barium calcium nickel germanide BaCaNi4Ge2 in P-6m2, no. 187, (11-20)-oriented surface, film thickness 8.1 Å | HSE12s (remark: doubtful) | electronic DOS in a window of about ±0.2 eV centered on the Fermi energy: 0.516 states/eV per atom
Fe3Al4 in I4/mmm, (100) surface, 4.5 Å film | HISS (remark: doubtful: the cells may be in different spin or electronic states, so their differences needn't come from the stated change) | electronic DOS in a window of about ±0.2 eV centered on the Fermi energy: 0.238 states/eV per atom | spin polarisation in the vicinity of the Fermi level: 1.05 % | largest atomic spin magnetic moment: 3.174 μB
potassium thulium sulfide KTmS2 in R-3m, no. 166 | DFT (PBEsol) | electronic DOS in a window of about ±0.2 eV centered on the Fermi energy: 2.129 states/eV per atom | Fermi velocity averaged over the Fermi surface: 0.475 10⁵ m/s | spin polarisation in the vicinity of the Fermi level: -95.41 % | largest atomic spin magnetic moment: 1.670 μB
α-VIr in Cmmm | HSE06 hybrid DFT | electronic DOS in a window of about ±0.2 eV centered on the Fermi energy: 0.161 states/eV per atom | Fermi velocity averaged over the Fermi surface: 5.188 10⁵ m/s
YCaSeS in R3m, no. 160 | DFT-LDA | electronic DOS in a window of about ±0.2 eV centered on the Fermi energy: 0.360 states/eV per atom | Fermi velocity averaged over the Fermi surface: 6.124 10⁵ m/s
Sr-In compound SrIn5 in P6/mmm, no. 191, (10-10)-oriented surface, film thickness 13.4 Å | r2SCAN+rVV10 | electronic DOS in a window of about ±0.2 eV centered on the Fermi energy: 0.589 states/eV per atom
W-Rh-Pt-Ni compound WRhPtNi in I-4m2, no. 119, (100)-oriented surface, film thickness 5.7 Å | DFT (PBEsol) | electronic DOS in a window of about ±0.2 eV centered on the Fermi energy: 1.195 states/eV per atom
tungsten vanadium sulfide WVS4 in Cm, no. 8 | r2SCAN+rVV10 | electronic DOS in a window of about ±0.2 eV centered on the Fermi energy: 0.429 states/eV per atom
alpha′-InAg3 in Pm-3m, no. 221, (111)-oriented surface, film thickness 9.6 Å | optB86b-vdW (remark: doubtful: the k-mesh, or the interpolation on it, may be too coarse) | electronic DOS in a window of about ±0.2 eV centered on the Fermi energy: 0.410 states/eV per atom
Ag-Cu compound AgCu9 in P4/mmm, no. 123 | r2SCAN meta-GGA | electronic DOS in a window of about ±0.2 eV centered on the Fermi energy: 0.285 states/eV per atom
La3RhPt2In3 in P-62m | vdW-DF3-opt2 | electronic DOS in a window of about ±0.2 eV centered on the Fermi energy: 0.755 states/eV per atom
Sc-Pt-In compound Sc4PtIn3 in P4/mmm, no. 123, (110)-oriented surface, film thickness 11.4 Å | BEEF-vdW | electronic DOS in a window of about ±0.2 eV centered on the Fermi energy: 0.792 states/eV per atom